Simulation summary

When an O vacancy (charge +1; the missing O was bonded to 1 In, 1 Ga and 1 Zn; nearest metals In at 2.3 Å, Zn at 2.3 Å, Ga at 2.6 Å, Zn at 3.2 Å and Ga at 3.6 Å) in amorphous InGaZnO_x (In/Ga/Zn molar ratio 1/3/2) is calculated with HSE06 (remark: not checked against measurements; a learned potential made the glass; it may ionize in a larger cell), the Eq − ½(E_(q−1) + E_(q+1)) (> 0: charge state q never stable) is 0.51 eV.

When an O vacancy (charge +1; the missing O was bonded to 1 In and 2 Zn; nearest metals Zn at 2.0 Å, In at 2.2 Å, Zn at 2.9 Å, Ga at 3.1 Å and Ga at 3.3 Å) in amorphous InGaZnO4 of low density (5.24 g/cm³) is calculated with HSE06 (remark: not checked against measurements; a learned potential made the glass; it may ionize in a larger cell), the Eq − ½(E_(q−1) + E_(q+1)) (> 0: charge state q never stable) is 0.13 eV.

When an O vacancy holding one H (charge 0; as H on metal; the missing O was bonded to 3 Ga; nearest metals Ga at 1.7 Å, Ga at 1.8 Å, Ga at 2.0 Å, Ga at 3.2 Å and Ga at 3.5 Å) in amorphous Ga-Zn oxide (Ga:Zn = 5:1) is calculated with HSE06 (remark: not checked against measurements; a learned potential made the glass), the Eq − ½(E_(q−1) + E_(q+1)) (> 0: charge state q never stable) is 1.03 eV.

We ran HSE06 on an O vacancy (charge +1; the missing O was bonded to 1 Ga and 3 Zn; nearest metals Ga at 1.6 Å, Zn at 2.0 Å, Zn at 2.1 Å, Zn at 2.3 Å and Zn at 3.3 Å) in amorphous In-Ga-Zn oxide (In:Ga:Zn = 1:1:2) (remark: not checked against measurements; a learned potential made the glass) and found that its Eq − ½(E_(q−1) + E_(q+1)) (> 0: charge state q never stable) is 0.68 eV.